compound & space group & functional & calculated E_g (with SOC) [eV] \\
\hline
Ca10Al3Ti4Ta3Si10O50 & P-1 & HSE06 & 4.62 \\
orthorhombic P6 Pd5 Pt1 Sr4 & Immm & HSE06 & 0.00 \\
BaIrPdGa2 & P4/nmm & r²SCAN & 0.00 \\
trigonal In1 Sn1 Y1 & P3m1 & HSE06 & 0.00 \\
rhombohedral Ge1 Te1 Y2 & R3m & HSE06 & 0.00 \\
tetragonal Mn6 Pt1 Rh1 & P4/mmm & r²SCAN & 0.00 \\
orthorhombic Ga2 Sb2 Y5 & Cmce & r2SCAN+rVV10 & 0.00 \\
orthorhombic Ca6 Ir1 Zn1 & Amm2 & r²SCAN & 0.00 \\
tetragonal Ge1 La6 Sn1 & P4/mmm & r²SCAN & 0.00 \\
tetragonal Ga4 La2 Ni1 Pt3 & P-4m2 & r²SCAN & 0.00 \\
orthorhombic Ba3 Bi2 O1 & Cmcm & HSE06 & 0.00 \\
rhombohedral S1 Sc8 Se3 Te4 & R-3m & HSE06 & 0.00 \\
orthorhombic Ag1 S4 U1 Y1 & Imma & r2SCAN+rVV10 & 0.00 \\
orthorhombic Br1 Te1 Tl2 & Cmcm & r2SCAN+rVV10 & 0.00 \\
La2Ni4SnGe3 & P-4m2 & r²SCAN & 0.00 \\
tetragonal Hg1 N2 Th2 & I4/mmm & r²SCAN & 0.00 \\